Computed values

In6TeSe3S2, 2D slab
functional: r2SCAN+D4
remark: doubtful: it includes the strain energy of another functional's geometry
E_mix (reference: In3Se2S and In3Te2S sheets of the same type): -1.985 meV per atom